DFT results

At the DFT (r2SCAN) level, TiVCAs [P63mc] shows a mean Bader basin volume (Ti) of 8.9 Å³, a mean Bader basin volume (V) of 8.8 Å³, a mean Bader basin volume (C) of 12.4 Å³ and a mean Bader basin volume (As) of 19.8 Å³.